DFT results

## amorphous In-Zn oxide (In:Zn = 1:5), Zn atom (neighbours O at 1.93, 1.96, 1.97 and 2.02 Å; nearest metal Zn at 2.97 Å; 2.41 Å from the defect) at interstitial H (charge 0; as H on metal; nearest metals Zn at 1.7 Å, Zn at 1.7 Å, Zn at 2.4 Å, Zn at 2.5 Å and Zn at 2.9 Å)
r²SCAN results
remark: a learned potential made the glass; the structure isn't a minimum in HSE06; this form is never the stable one in HSE06
net s spin on the atom (in its PAW sphere): -0.002 electrons
net p spin on the atom (in its PAW sphere): -0.002 electrons
net d spin on the atom (in its PAW sphere): 0.007 electrons